First-principles data

When Ca2PdZn2 [#71] is calculated with r2SCAN, the nearest neighbours (Zn–Zn) is 2.51 Å, the nearest neighbours (Pd–Zn) is 2.63 Å and the nearest neighbours (Ca–Pd) is 3.07 Å.